Calculated properties

crystal, system, method, remark, result
dissociation of adsorbed CHCHCCHO into adsorbed CHCHCCH and O on Ir(100), -, harmonic transition-state theory on r2SCAN+rVV10//rev-vdW-DF2, "the same calculation in rev-vdW-DF2 missed its lab check on barriers; the barrier may be too low, as DFT didn't follow the whole path", lg(k_fwd/s⁻¹) at 200 °C 0.5; lg(k_fwd/s⁻¹) at 300 °C 2.7; lg(k_fwd/s⁻¹) at 400 °C 4.3; base-10 logarithm of the per-site reverse rate constant in s⁻¹ at 300 °C and unit coverages 2.7
surface reaction MoP(PF3)3(ads) → Mo(PF3)3(ads) + P(ads) on the Mo/N-terminated (001) plane of β-Mo2N, -, harmonic transition-state theory on optB88-vdW//rev-vdW-DF2, the same calculation in rev-vdW-DF2 missed its lab check on barriers; the program warned about an electronic state; no saddle was found on the path, lg(k_fwd/s⁻¹) at 200 °C 10.2; lg(k_fwd/s⁻¹) at 300 °C 10.6; lg(k_fwd/s⁻¹) at 400 °C 10.8; base-10 logarithm of the per-site reverse rate constant in s⁻¹ at 300 °C and unit coverages 11.0
SiFI2(a) → SiFI(a) + I(a) on the Si-terminated (110) face of Mo5Si3, -, harmonic transition-state theory on optB88-vdW//rev-vdW-DF2, the same calculation in rev-vdW-DF2 missed its lab check on barriers; further bonds break past the saddle, lg(k_fwd/s⁻¹) at 200 °C 11.7; lg(k_fwd/s⁻¹) at 300 °C 11.9; lg(k_fwd/s⁻¹) at 400 °C 12.0; base-10 logarithm of the per-site reverse rate constant in s⁻¹ at 300 °C and unit coverages 3.4
HCOOH(a) → HCO(a) + OH(a) on iodine-precovered molybdenum (321) at 5.4 I nm⁻², A = 1.11 nm², harmonic transition-state theory on RPBE//rev-vdW-DF2, "the layer rearranges into a higher form than its reference, and a lower one may exist; the reactant is unbound in this method, so this means little", lg(k_fwd/s⁻¹) at 200 °C 8.0; lg(k_fwd/s⁻¹) at 300 °C 8.9; lg(k_fwd/s⁻¹) at 400 °C 9.5
"dissociation of adsorbed TiCl4 into adsorbed TiCl3 and Cl on the Ti-covered, Al-terminated Al3Ti(110) surface (17.9 Ti nm⁻²)", A = 1.4 nm², harmonic transition-state theory on optB88-vdW//rev-vdW-DF2, "the same calculation in rev-vdW-DF2 missed its lab check on clean surfaces' barriers; the surface itself rearranges; the program warned about an electronic state; it may split as it lands; may be too fast, as any rise to the separated fragments isn't counted", lg(k_fwd/s⁻¹) at 200 °C 12.3; lg(k_fwd/s⁻¹) at 300 °C 12.3; lg(k_fwd/s⁻¹) at 400 °C 12.3
acac ligand transfer from adsorbed Rh(acac)2 to the Rh(100) surface leaving adsorbed Rh(acac), acac: acetylacetonate, harmonic transition-state theory on r2SCAN+rVV10//rev-vdW-DF2, the same calculation in rev-vdW-DF2 missed its lab check on barriers; DFT didn't follow the whole path, lg(k_fwd/s⁻¹) at 200 °C 5.8; lg(k_fwd/s⁻¹) at 300 °C 7.3; lg(k_fwd/s⁻¹) at 400 °C 8.3; base-10 logarithm of the per-site reverse rate constant in s⁻¹ at 300 °C and unit coverages 5.4
reaction Ta(Cp)* → Ta* + (Cp)* on Si-terminated TaSi2(10-12) precovered with 15.7 Si per nm², A = 1.53 nm², harmonic transition-state theory on RPBE//rev-vdW-DF2, the surface itself rearranges; the layer has a lower arrangement that the search missed; the layer is metastable; DFT didn't follow the whole path, lg(k_fwd/s⁻¹) at 200 °C -23.8; lg(k_fwd/s⁻¹) at 300 °C -17.3; lg(k_fwd/s⁻¹) at 400 °C -12.7
"step SiH2I2* → SiH2I* + I* on Si-precovered CsCl-type RuSi(110) (Ru/Si termination, 14.4 Si nm⁻²)", A = 0.97 nm², harmonic transition-state theory on r2SCAN+rVV10//rev-vdW-DF2, the same calculation in rev-vdW-DF2 missed its lab check on clean surfaces' barriers, lg(k_fwd/s⁻¹) at 200 °C 4.8; lg(k_fwd/s⁻¹) at 300 °C 6.1; lg(k_fwd/s⁻¹) at 400 °C 7.1; base-10 logarithm of the reactive sticking coefficient at 300 °C -6.3
"elementary step SiFI2* → SiFI* + I* on the Si-terminated ZrSi2(021) surface, axes c < a < b", -, harmonic transition-state theory on r2SCAN+rVV10//rev-vdW-DF2, the same calculation in rev-vdW-DF2 missed its lab check on barriers, lg(k_fwd/s⁻¹) at 200 °C 8.4; lg(k_fwd/s⁻¹) at 300 °C 9.2; lg(k_fwd/s⁻¹) at 400 °C 9.7; base-10 logarithm of the per-site reverse rate constant in s⁻¹ at 300 °C and unit coverages -0.1
surface reaction RuCl2(CO)3(ads) + AlCl2(ads) → RuCl(CO)3(ads) + AlCl3(ads) on Al/Ru-terminated RuAl(110), -, harmonic transition-state theory on rev-vdW-DF2, this method missed its lab check on barriers; the saddle has no imaginary mode on a rigid slab, base-10 logarithm of the per-site forward rate constant in s⁻¹ at 200 °C and unit coverages 9.4; base-10 logarithm of the per-site forward rate constant in s⁻¹ at 300 °C and unit coverages 10.0; base-10 logarithm of the per-site forward rate constant in s⁻¹ at 400 °C and unit coverages 10.3; base-10 logarithm of the per-site reverse rate constant in s⁻¹ at 300 °C and unit coverages 4.1
the reaction CC(O)CHC(CF2)O* → CC(O)CHC(CF)O* + F* on Al/Cu-terminated η2-CuAl(001) (axes b < c < a), -, harmonic transition-state theory on RPBE//rev-vdW-DF2, the surface itself rearranges, lg(k_fwd/s⁻¹) at 200 °C 10.2; lg(k_fwd/s⁻¹) at 300 °C 10.7; lg(k_fwd/s⁻¹) at 400 °C 11.0; base-10 logarithm of the per-site reverse rate constant in s⁻¹ at 300 °C and unit coverages -2.2
reaction Ru(Me-amd)2(CO)2* → Ru(Me-amd)2(CO)* + CO* on Ru(10-15) precovered with 5.9 Si per nm², "1.69 nm² cell, Me-amd: N,N'-dimethylacetamidinate", harmonic transition-state theory on RPBE//rev-vdW-DF2, "an adsorbed state may be short-lived; no saddle, as the path falls straight to the products; may be too fast, as any rise to the separated fragments isn't counted; the reactant is unbound in this method, so this means little", lg(k_fwd/s⁻¹) at 200 °C 13.0; lg(k_fwd/s⁻¹) at 300 °C 13.1; lg(k_fwd/s⁻¹) at 400 °C 13.1
Si(CH3)2(ads) → SiCH3(ads) + CH3(ads) on Pt(111), -, harmonic transition-state theory on r2SCAN+rVV10//rev-vdW-DF2, the same calculation in rev-vdW-DF2 missed its lab check on barriers, lg(k_fwd/s⁻¹) at 200 °C 9.0; lg(k_fwd/s⁻¹) at 300 °C 9.5; lg(k_fwd/s⁻¹) at 400 °C 9.9; base-10 logarithm of the per-site reverse rate constant in s⁻¹ at 300 °C and unit coverages 4.2
reaction NiCp(NO)* → Ni(Cp)* + NO* on Ni/Si-terminated NiSi(111) precovered with 1.9 (Cp) per nm², A = 1.54 nm², harmonic transition-state theory on rev-vdW-DF2, "this method missed its lab check on clean surfaces' barriers; may be too fast, as any rise to the separated fragments isn't counted", "lg(k_fwd/s⁻¹) at 200 °C 7.8; lg(k_fwd/s⁻¹) at 300 °C 8.6; lg(k_fwd/s⁻¹) at 400 °C 9.2; common logarithm of the reaction probability per surface collision from the gas phase at 300 °C, layer blocking not included 0.0"
the reaction CH3CH2CH2CH3* → CH3CH2CH2CH2* + H* on Si-terminated TiSi(210) (axes b < c < a), -, harmonic transition-state theory on rev-vdW-DF2, this method missed its lab check on barriers, lg(k_fwd/s⁻¹) at 200 °C 2.1; lg(k_fwd/s⁻¹) at 300 °C 3.8; lg(k_fwd/s⁻¹) at 400 °C 5.1; base-10 logarithm of the per-site reverse rate constant in s⁻¹ at 300 °C and unit coverages 7.4; base-10 logarithm of the reactive sticking coefficient at 300 °C -8.1
the reaction SiF4* → SiF3* + F* on Si-terminated IrSi(011) (axes b < a < c) precovered with 15.3 Si per nm², 1.57 nm² cell, harmonic transition-state theory on RPBE//rev-vdW-DF2, "the surface itself rearranges; the layer is metastable; DFT didn't follow the whole path; the reactant is unbound in this method, so this means little", lg(k_fwd/s⁻¹) at 200 °C 1.0; lg(k_fwd/s⁻¹) at 300 °C 2.8; lg(k_fwd/s⁻¹) at 400 °C 4.1
reaction Hf(cyclo[CCHCHCHCH])Cp(NH)Cl* → HfCp(NH)Cl* + cyclo[CCHCHCHCH]* on Hf/N-terminated HfN(100), -, harmonic transition-state theory on r2SCAN+rVV10//rev-vdW-DF2, the same calculation in rev-vdW-DF2 missed its lab check on barriers; DFT didn't follow the whole path, lg(k_fwd/s⁻¹) at 200 °C 3.2; lg(k_fwd/s⁻¹) at 300 °C 4.8; lg(k_fwd/s⁻¹) at 400 °C 5.8; base-10 logarithm of the per-site reverse rate constant in s⁻¹ at 300 °C and unit coverages 6.3
CH4* → CH3* + H* elementary reaction on Si-terminated NbSi2 ((10-12) facet) with a CH3 precoverage of 7.8 per nm², A = 1.53 nm², harmonic transition-state theory on r2SCAN+rVV10//rev-vdW-DF2, the same calculation in rev-vdW-DF2 missed its lab check on clean surfaces' barriers; the surface itself rearranges; may include a further rebuilding of the surface, "lg(k_fwd/s⁻¹) at 200 °C -2.9; lg(k_fwd/s⁻¹) at 300 °C -0.7; lg(k_fwd/s⁻¹) at 400 °C 0.8; common logarithm of the reaction probability per surface collision from the gas phase at 300 °C, layer blocking not included -12.4"
reaction ZrHCp2Cl* + H* → ZrCp2Cl* + H2* on Al-terminated D023-ZrAl3(110), -, harmonic transition-state theory on r2SCAN+rVV10//rev-vdW-DF2, the same calculation in rev-vdW-DF2 missed its lab check on barriers, base-10 logarithm of the per-site forward rate constant in s⁻¹ at 200 °C and unit coverages 0.2; base-10 logarithm of the per-site forward rate constant in s⁻¹ at 300 °C and unit coverages 2.5; base-10 logarithm of the per-site forward rate constant in s⁻¹ at 400 °C and unit coverages 4.1; base-10 logarithm of the per-site reverse rate constant in s⁻¹ at 300 °C and unit coverages 6.1
CH2CH* → C2H2* + H* on Al/Cu-terminated θ-CuAl2(101), -, harmonic transition-state theory on r2SCAN+rVV10//rev-vdW-DF2, the same calculation in rev-vdW-DF2 missed its lab check on barriers, lg(k_fwd/s⁻¹) at 200 °C 1.6; lg(k_fwd/s⁻¹) at 300 °C 3.5; lg(k_fwd/s⁻¹) at 400 °C 4.9; base-10 logarithm of the per-site reverse rate constant in s⁻¹ at 300 °C and unit coverages 4.0
elementary step Ta(CH3O)4* → Ta(CH3O)3* + CH3O* over the Al termination of Al3Ta(110) in the presence of preadsorbed oxygen (10.8 atoms/nm²), slab area 1.4 × 10⁻¹⁴ cm² per cell, harmonic transition-state theory on rev-vdW-DF2, "this method missed its lab check on clean surfaces' barriers; the surface itself rearranges; the layer rearranges into a lower form than its reference; the layer has a lower arrangement that the search missed; the barrier may be too high, as the path starts above the reactants' lowest state; the saddle has no imaginary mode on a rigid slab; counts from the reactant's rearranged layer; the barrier may be too low, as DFT didn't follow the whole path", lg(k_fwd/s⁻¹) at 200 °C 0.0; lg(k_fwd/s⁻¹) at 300 °C 2.4; lg(k_fwd/s⁻¹) at 400 °C 4.0
the reaction Ni(CH2CHCH2)(Cp)* → Ni(Cp)* + CH2CHCH2* on Al/Ni-terminated NiAl(110) precovered with 22.4 Ni per nm², 0.94 nm² cell, harmonic transition-state theory on RPBE//rev-vdW-DF2, "the surface itself rearranges; may include the slab's own magnetism; the program warned about an electronic state; an adsorbate's ring lies on the surface, and has nearly left its metal; an adsorbed state may be short-lived; the layer rearranges into a higher form than its reference, and a lower one may exist; only an estimate, as no saddle converged; may be too fast, as any rise to the separated fragments isn't counted", lg(k_fwd/s⁻¹) at 200 °C 8.7; lg(k_fwd/s⁻¹) at 300 °C 9.4; lg(k_fwd/s⁻¹) at 400 °C 10.0
"CH3CHCH2(ads) → CH2CHCH2(ads) + H(ads) on Si-terminated PtSi(011), axes b < a < c, at an Si precoverage of 15.8 nm⁻²", A = 1.58 nm², harmonic transition-state theory on RPBE//rev-vdW-DF2, "the surface itself rearranges; the barrier may be too high, as the path starts above the reactants' lowest state; the search may have missed a lower arrangement of the layer", lg(k_fwd/s⁻¹) at 200 °C -4.1; lg(k_fwd/s⁻¹) at 300 °C -1.0; lg(k_fwd/s⁻¹) at 400 °C 1.2
"dissociation of adsorbed SiH2I2 into adsorbed SiHI2 and H on Br-covered, Si-terminated tetragonal WSi2(112) (6.4 Br nm⁻²)", A = 1.24 nm², harmonic transition-state theory on optB88-vdW//rev-vdW-DF2, "the same calculation in rev-vdW-DF2 missed its lab check on clean surfaces' barriers; the surface itself rearranges; the layer has a lower arrangement that the search missed; the layer rearranges into a higher form than its reference, and a lower one may exist", lg(k_fwd/s⁻¹) at 200 °C -5.9; lg(k_fwd/s⁻¹) at 300 °C -2.7; lg(k_fwd/s⁻¹) at 400 °C -0.4